PBE+D3(BJ) gives NbMoS4 (Pm) an energy of formation of -1.1 eV/atom.

PBE gives trigonal TiSiC2 (P3m1, trigonal) (ordering with P3m1 symmetry, 12% of pairs unlike) an energy of formation of -0.2 eV/atom.

PBEsol gives Ba2AlTaO6 (P4/mmm) an energy of formation of -3.1 eV/atom.

PBE+D3(BJ) gives orthorhombic CSiO4 (C222_1, orthorhombic) (remark: doubtful: it includes the strain energy of another functional's geometry) an energy of formation of -1.8 eV/atom.

PET-OMat-S (machine-learned potential) predicts that Pt2Ge (Pnma) has an energy of formation of -0.3 eV/atom.

LDA predicts that monoclinic EuScAl8 (C2/m, monoclinic) has an energy of formation of -0.2 eV/atom.

rSCAN gives rhombohedral InBP2 (R3m, rhombohedral) (remark: doubtful: it includes the strain energy of another functional's geometry) an energy of formation of 0.1 eV/atom.

MACE-MPA-0 (machine-learned potential) gives Mo3Ni (Pm-3m) an energy of formation of 0.1 eV/atom.

LAK gives PbAl2HfO6 (P4/mmm) (remark: doubtful: it includes the strain energy of another functional's geometry) an energy of formation of -2.8 eV/atom.

LDA gives L12 ScPd3 (Pm-3m) (remark: doubtful: it includes the strain energy of another functional's geometry) an energy of formation of -0.8 eV/atom.

r2SCAN predicts that monoclinic W3NbS4Te4 (Pm, monoclinic) (remark: doubtful: it includes the strain energy of another functional's geometry) has an energy of formation of -0.5 eV/atom.

MACE-MPA-0+D3(BJ) (machine-learned potential) gives rhombohedral Zn2HfSnO6 (R3, rhombohedral) an energy of formation of -2.3 eV/atom.

LDA gives trigonal ZrWN2 (P-3m1, trigonal) (remark: doubtful: it includes the strain energy of another functional's geometry) an energy of formation of -1.2 eV/atom.

PBEsol gives cubic La3YAl4O12 (Im-3m, cubic) an energy of formation of -3.4 eV/atom.

PET-OMat-S+D3(BJ) (machine-learned potential) predicts that trigonal Hg2SSe (P3m1, trigonal) has an energy of formation of -0.2 eV/atom.

PBE+D3(BJ) gives rhombohedral CaNS3 (R-3, rhombohedral) an energy of formation of -0.5 eV/atom.

PBEsol gives monoclinic Ir2Co3Ni (C2/m, monoclinic) an energy of formation of 0.0 eV/atom.

r2SCAN predicts that CuIn5S4Se4 (Cmm2) has an energy of formation of -0.7 eV/atom.

LDA predicts that cubic BaCaYBiO6 (F-43m, cubic) (remark: doubtful: it includes the strain energy of another functional's geometry) has an energy of formation of -2.7 eV/atom.

MS2 gives Mg2ZnSe2S (Cmc21) (remark: doubtful: it includes the strain energy of another functional's geometry) an energy of formation of -1.2 eV/atom.

PBE predicts that tetragonal Co4ZrC4 (P4_2/nmc, tetragonal) has an energy of formation of 0.2 eV/atom.

r2SCAN+D3(BJ) gives CsPbI2Br perovskite (P4/mmm, tetragonal) an energy of formation of -1.5 eV/atom.

PBEsol gives trigonal Ge3Sn (P3m1, trigonal) an energy of formation of 0.1 eV/atom.

r2SCAN gives IrCu (R-3m) (started as C2/m) (remark: doubtful: it includes the strain energy of another functional's geometry) an energy of formation of 0.1 eV/atom.

PBEsol gives tetragonal Hg2SeTe (P4/mmm, tetragonal) an energy of formation of -0.1 eV/atom.

PBEsol gives tetragonal Pd3Hg (I4/mmm, tetragonal) an energy of formation of -0.2 eV/atom.

SevenNet-0 (machine-learned potential) predicts that trigonal trimagnesium diarsenide has an energy of formation of -0.6 eV/atom. As measured, Mg3As2 (phase not stated) has a formation enthalpy of -88.8 kcal/mol (298 K).

PBEsol gives rhombohedral Sc4YN5 (R-3m, rhombohedral) an energy of formation of -2.0 eV/atom.

BLYP predicts that tetragonal Li4NbO4 (I4/m, tetragonal) (remark: doubtful: it includes the strain energy of another functional's geometry) has an energy of formation of -2.3 eV/atom.

PBEsol predicts that rhombohedral Ta2Nb2WB5 (R-3m, rhombohedral) has an energy of formation of -0.6 eV/atom.

r2SCAN+D4 predicts that orthorhombic In2AlSb3 (C222, orthorhombic) (remark: doubtful: it includes the strain energy of another functional's geometry) has an energy of formation of -0.2 eV/atom.

PET-MAD-S 1.6 (machine-learned potential) gives trigonal BGaAlSb3 (P3m1, trigonal) an energy of formation of 0.1 eV/atom.